DFT results

According to DFT-r2SCAN, HfO [I41md] has a mass per unit volume of 13.61 g/cm^3, an average nearest-neighbor distance of 2.286 angstrom, a lattice constant a of 3.020 angstrom, a unit-cell parameter c of 10.40 angstrom and a ⟨dNN⟩ (O site, 6-fold coordination) of 2.304 angstrom.
In experiments on GaAs (F-43m), the density is 5.32 g/cm³ (semi-insulating). According to DFT-r2SCAN, rock-salt GaAs [Fm-3m] has a mass per unit volume of 6.349 g/cm^3, an average nearest-neighbor distance of 2.664 angstrom, a lattice constant a of 5.329 angstrom and a ⟨dNN⟩ (As site, 6-fold coordination) of 2.664 angstrom.
Experimentally, LiGaS2 (Pna21) has a density of 2.94 g/cm³ (calculated X-ray density). At the DFT-PBEsol level, LiGaS2 [P-4m2] shows a mass per unit volume of 2.945 g/cm^3 and an average nearest-neighbor distance of 2.329 angstrom.
At the DFT-r2SCAN level, Zr6C2O [P42/mnm] shows a mass per unit volume of 6.477 g/cm^3, an average nearest-neighbor distance of 2.289 angstrom, a lattice constant a of 5.468 angstrom, a unit-cell parameter c of 10.07 angstrom and a ⟨dNN⟩ (Zr site, 3-fold coordination) of 2.299 angstrom.
At the DFT-PBEsol level, CaZnSeTe [R3m] shows a mass per unit volume of 4.224 g/cm^3, an average nearest-neighbor distance of 2.650 angstrom, a lattice constant a of 4.278 angstrom, a unit-cell parameter c of 23.22 angstrom and a ⟨dNN⟩ (Ca site, 4-fold coordination) of 2.907 angstrom.
At the DFT-r2SCAN level, RbAlBiH [P3m1] shows a mass per unit volume of 4.756 g/cm^3, an average nearest-neighbor distance of 2.216 angstrom, a lattice constant a of 4.527 angstrom, a unit-cell parameter c of 6.345 angstrom and a mean first-shell distance ⟨R⟩ for the Al site of 1.649 angstrom.
According to DFT-PBEsol, InGa3Sb3As7 [R3m] has a mass per unit volume of 5.264 g/cm^3, an average nearest-neighbor distance of 2.553 angstrom, a lattice constant a of 3.993 angstrom, a unit-cell parameter c of 83.18 angstrom and a ⟨dNN⟩ (Sb site, 4-fold coordination) of 2.845 angstrom.
At the DFT-r2SCAN level, Sc3IrGaAl2SnGe [Ima2] shows a mass per unit volume of 6.433 g/cm^3, an average nearest-neighbor distance of 2.661 angstrom, a lattice constant a of 8.242 angstrom, a lattice parameter b of 11.79 angstrom, a unit-cell parameter c of 6.823 angstrom and a ⟨dNN⟩ (Ir site, 9-fold coordination) of 2.647 angstrom.
At the DFT-r2SCAN level, CoPd7 [Fm-3m] shows a mass per unit volume of 11.40 g/cm^3, an average nearest-neighbor distance of 2.745 angstrom, a lattice constant a of 7.765 angstrom and a ⟨dNN⟩ (Pd site, 12-fold coordination) of 2.745 angstrom.
According to DFT-r2SCAN, RbRaF6 [P-3] has a mass per unit volume of 5.058 g/cm^3, an average nearest-neighbor distance of 2.264 angstrom, a lattice constant a of 7.317 angstrom and a unit-cell parameter c of 9.037 angstrom.
At the DFT-HSE06 level, BiScO3 [Pcca] shows a mass per unit volume of 6.526 g/cm^3, an average nearest-neighbor distance of 2.035 angstrom, a lattice constant a of 5.479 angstrom, a lattice parameter b of 5.459 angstrom, a unit-cell parameter c of 10.28 angstrom and a ⟨dNN⟩ (Sc site, 4-fold coordination) of 2.003 angstrom.
According to DFT-r2SCAN, FrK2Cu3Sb2 [R-3m] has a mass per unit volume of 4.997 g/cm^3, an average nearest-neighbor distance of 2.962 angstrom, a lattice constant a of 6.169 angstrom, a unit-cell parameter c of 22.24 angstrom and a ⟨dNN⟩ (Cu site, 2-fold coordination) of 2.512 angstrom.
At the DFT-r2SCAN level, Ag3CuTl4Te8 [P-4] shows a mass per unit volume of 6.739 g/cm^3, an average nearest-neighbor distance of 2.747 angstrom, a lattice constant a of 6.469 angstrom, a unit-cell parameter c of 13.11 angstrom and a ⟨dNN⟩ (Tl site, 4-fold coordination) of 2.905 angstrom.
According to DFT-PBEsol, ErHf2Ga4 [I4/mmm] has a mass per unit volume of 10.05 g/cm^3, an average nearest-neighbor distance of 2.742 angstrom, a lattice constant a of 6.780 angstrom, a unit-cell parameter c of 5.773 angstrom and a ⟨dNN⟩ (Hf site, 10-fold coordination) of 2.855 angstrom.
According to DFT-r2SCAN, Lu2GeO2 [I4/mmm] has a mass per unit volume of 8.475 g/cm^3, an average nearest-neighbor distance of 2.406 angstrom, a lattice constant a of 3.696 angstrom, a unit-cell parameter c of 13.04 angstrom and a ⟨dNN⟩ (Lu site, 4-fold coordination) of 2.165 angstrom.
According to DFT-r2SCAN, CdCr2VO6 [R3] (R3 order with 12% unlike pairs) has a mass per unit volume of 5.790 g/cm^3, an average nearest-neighbor distance of 1.952 angstrom, a lattice constant a of 5.132 angstrom and a unit-cell parameter c of 27.41 angstrom.
At the DFT-PBEsol level, Pt4Ni5 [I4/m] shows a mass per unit volume of 15.45 g/cm^3, an average nearest-neighbor distance of 2.498 angstrom, a lattice constant a of 9.295 angstrom, a unit-cell parameter c of 2.671 angstrom and a ⟨dNN⟩ (Pt site, 13-fold coordination) of 2.728 angstrom.
According to DFT-r2SCAN, Be3HgS4 [P-43m] has a mass per unit volume of 4.329 g/cm^3, an average nearest-neighbor distance of 2.201 angstrom, a lattice constant a of 5.149 angstrom and a ⟨dNN⟩ (Be site, 4-fold coordination) of 2.164 angstrom.
According to DFT-r2SCAN, Cd2CuHgTe4 [Pmm2] has a mass per unit volume of 6.426 g/cm^3, an average nearest-neighbor distance of 2.697 angstrom, a lattice constant a of 4.484 angstrom, a lattice parameter b of 9.034 angstrom, a unit-cell parameter c of 6.375 angstrom and a ⟨dNN⟩ (Cu site, 4-fold coordination) of 2.580 angstrom.
Experiment gives Cu2ZnGeS4 (orthorhombic, Pmn21) a density of 4.34 g/cm³ (experimental density). According to DFT-HSE06, Cu2ZnGeS4 [Ama2] has a mass per unit volume of 4.330 g/cm^3, an average nearest-neighbor distance of 2.260 angstrom, a lattice constant a of 7.574 angstrom, a lattice parameter b of 7.559 angstrom and a unit-cell parameter c of 10.54 angstrom.
At the DFT-PBEsol level, NbRu2In [Fm-3m] shows a mass per unit volume of 10.86 g/cm^3, an average nearest-neighbor distance of 2.730 angstrom, a lattice constant a of 6.305 angstrom and a ⟨dNN⟩ (In site, 8-fold coordination) of 2.730 angstrom.
At the DFT-r2SCAN level, ordered Ga0.5Al0.5Sb [R3m] shows a mass per unit volume of 4.834 g/cm^3, an average nearest-neighbor distance of 2.663 angstrom, a lattice constant a of 4.358 angstrom, a unit-cell parameter c of 42.63 angstrom and a ⟨dNN⟩ (Sb site, 4-fold coordination) of 2.667 angstrom.
At the DFT-r2SCAN level, vacancy-ordered double perovskite K2SnI6 [Fm-3m] shows a mass per unit volume of 4.053 g/cm^3, an average nearest-neighbor distance of 3.146 angstrom, a lattice constant a of 11.62 angstrom and a mean first-shell distance ⟨R⟩ for the I site of 2.871 angstrom.
At the DFT-r2SCAN level, Pt7Pb [Fm-3m] (-1% biaxial strain in the (110) plane) shows a mass per unit volume of 20.19 g/cm^3, an average nearest-neighbor distance of 2.814 angstrom, a shortest Pt–X distance (X in the first shell) of 2.814 angstrom, a longest center-to-vertex distance in the Pt coordination polyhedron of 2.888 angstrom and an out-of-plane strain ε⊥ for the (110) orientation of 1.589 %.